Q: What does r²SCAN+rVV10 give for Cs2S (Pnma)?
A: The gap slope with pressure is 215 meV/GPa, the theoretical gap slope with log volume is -3.53 eV, the theoretical least direct gap slope with log volume is -4.25 eV and the hydrostatic bulk modulus is 16.4 GPa.
As measured, Cs2S (Pnma) has a bulk modulus of 6.7 GPa.

Q: What does r²SCAN+U give for V5O12 (#5)?
A: The gap slope with pressure is 1.6 meV/GPa, the theoretical gap slope with log volume is -0.15 eV, the theoretical least direct gap slope with log volume is -0.17 eV, the log moment slope with log volume is 1.15 and the hydrostatic bulk modulus is 89.6 GPa.

Q: What does r2SCAN meta-GGA give for RbNaMo3O10 (#62)?
A: The gap slope with pressure is -6.2 meV/GPa, the theoretical gap slope with log volume is 0.19 eV, the theoretical least direct gap slope with log volume is 0.38 eV and the hydrostatic bulk modulus is 31.3 GPa.

Q: What does r2SCAN meta-GGA give for HfNF (P21/c)?
A: The gap slope with pressure is 1.0 meV/GPa, the theoretical gap slope with log volume is -0.15 eV, the theoretical least direct gap slope with log volume is -0.33 eV and the hydrostatic bulk modulus is 148 GPa.

Task: estimate the r2SCAN meta-GGA result for henmilite Ca2Cu[B(OH)4]2(OH)4 (#2).
Answer: gap slope with pressure -12.7 meV/GPa, theoretical gap slope with log volume 0.58 eV, theoretical least direct gap slope with log volume 0.27 eV and hydrostatic bulk modulus 45.8 GPa

Q: What does r2SCAN meta-GGA give for SrSnTa2O7 (#119)?
A: The gap slope with pressure is -85.6 meV/GPa, the theoretical gap slope with log volume is 12.1 eV, the theoretical least direct gap slope with log volume is 4.92 eV and the hydrostatic bulk modulus is 142 GPa.

Q: What does r²SCAN+U give for MnNbF6 (#2)?
A: The gap slope with pressure is 0.1 meV/GPa, the theoretical gap slope with log volume is 0.00 eV, the theoretical least direct gap slope with log volume is -0.04 eV, the log moment slope with log volume is 0.00 and the hydrostatic bulk modulus is 8.9 GPa.

Task: estimate the r²SCAN+rVV10 result for Ag2SnTe2 (#6).
Answer: gap slope with pressure -55.8 meV/GPa, theoretical gap slope with log volume 1.68 eV, theoretical least direct gap slope with log volume 1.38 eV and hydrostatic bulk modulus 30.1 GPa

Q: What does r2SCAN meta-GGA give for Ag2CO3 (P31c)?
A: The gap slope with pressure is 12.6 meV/GPa, the theoretical gap slope with log volume is -0.66 eV, the theoretical least direct gap slope with log volume is -0.66 eV and the hydrostatic bulk modulus is 52.2 GPa.

Task: estimate the r²SCAN+rVV10 result for C4H12N2S2Zn (C2/c).
Answer: gap slope with pressure 195 meV/GPa, theoretical gap slope with log volume -2.17 eV, theoretical least direct gap slope with log volume -2.09 eV and hydrostatic bulk modulus 11.2 GPa

Task: estimate the r²SCAN+U result for TaV(PO4)3 (#161).
Answer: gap slope with pressure 19.3 meV/GPa, theoretical gap slope with log volume -1.29 eV, theoretical least direct gap slope with log volume -1.29 eV, log moment slope with log volume 0.18 and hydrostatic bulk modulus 67.0 GPa

Q: What does r²SCAN+rVV10 give for PdTeO3 (#11)?
A: The gap slope with pressure is -123 meV/GPa, the theoretical gap slope with log volume is 4.90 eV, the theoretical least direct gap slope with log volume is 3.90 eV and the hydrostatic bulk modulus is 39.8 GPa.

Q: What does r2SCAN meta-GGA give for WO3 (#221)?
A: The gap slope with pressure is 6.8 meV/GPa, the theoretical gap slope with log volume is -1.73 eV, the theoretical least direct gap slope with log volume is -2.15 eV and the hydrostatic bulk modulus is 256 GPa.
Measurements on WO3 (P21/c) find a bulk modulus of 27 GPa.

Q: What does r²SCAN+rVV10 give for Rb2SiS3 (C2/m)?
A: The gap slope with pressure is 7.9 meV/GPa, the theoretical gap slope with log volume is -0.16 eV, the theoretical least direct gap slope with log volume is -0.65 eV and the hydrostatic bulk modulus is 20.6 GPa.

Q: What does r²SCAN+rVV10 give for CuPO3F·2H2O (P21/c)?
A: The gap slope with pressure is 11.6 meV/GPa, the theoretical gap slope with log volume is -0.39 eV, the theoretical least direct gap slope with log volume is -0.42 eV, the log moment slope with log volume is -0.07 and the hydrostatic bulk modulus is 33.3 GPa.

Q: What does r2SCAN meta-GGA give for Be2TeS (#122)?
A: The gap slope with pressure is -23.3 meV/GPa, the theoretical gap slope with log volume is 1.75 eV, the theoretical least direct gap slope with log volume is 1.75 eV and the hydrostatic bulk modulus is 75.1 GPa.

Task: estimate the r2SCAN meta-GGA result for SrVSbO6 (#163).
Answer: gap slope with pressure 8.6 meV/GPa, theoretical gap slope with log volume -0.79 eV, theoretical least direct gap slope with log volume -0.94 eV and hydrostatic bulk modulus 92.9 GPa

Task: estimate the r2SCAN meta-GGA result for LiSr2Fe2N3 (#15).
Answer: gap slope with pressure -11.2 meV/GPa, theoretical gap slope with log volume 0.87 eV, theoretical least direct gap slope with log volume 0.69 eV, log moment slope with log volume 0.69 and hydrostatic bulk modulus 77.6 GPa

Q: What does r2SCAN meta-GGA give for SrTi2O5 (C2)?
A: The gap slope with pressure is -13.7 meV/GPa, the theoretical gap slope with log volume is 1.82 eV, the theoretical least direct gap slope with log volume is 1.92 eV and the hydrostatic bulk modulus is 133 GPa.

Q: What does r²SCAN+U give for CuCo2F6 (#136)?
A: The gap slope with pressure is 2.2 meV/GPa, the theoretical gap slope with log volume is -0.26 eV, the theoretical least direct gap slope with log volume is -0.41 eV, the log moment slope with log volume is 0.07 and the hydrostatic bulk modulus is 120 GPa.

Q: What does r²SCAN+U give for Sr4CrMoO8 (#12)?
A: The gap slope with pressure is -3.0 meV/GPa, the theoretical gap slope with log volume is 0.42 eV, the log moment slope with log volume is 0.26 and the hydrostatic bulk modulus is 138 GPa.

Q: What does r2SCAN meta-GGA give for Na2Zn(SeO4)2·2H2O (#2)?
A: The gap slope with pressure is 47.8 meV/GPa, the theoretical gap slope with log volume is -2.28 eV, the theoretical least direct gap slope with log volume is -2.78 eV and the hydrostatic bulk modulus is 47.7 GPa.

Q: What does r2SCAN meta-GGA give for Sr5Ru2N7 (#2)?
A: The gap slope with pressure is 0.4 meV/GPa, the theoretical gap slope with log volume is -0.03 eV, the theoretical least direct gap slope with log volume is 0.04 eV, the log moment slope with log volume is 0.55 and the hydrostatic bulk modulus is 74.1 GPa.

Q: What does r²SCAN+rVV10 give for ZrSnSeS3 (Pmn21)?
A: The gap slope with pressure is -136 meV/GPa, the theoretical gap slope with log volume is 3.44 eV, the theoretical least direct gap slope with log volume is 3.72 eV and the hydrostatic bulk modulus is 25.4 GPa.